Simulation summary

crystal, symmetry, system, functional, work function [eV]
hexagonal ordered Ba0.5Ca0.5As(11-20) slab, P-6m2, film 9.4 angstroms in thickness, rev-vdW-DF2, 2.7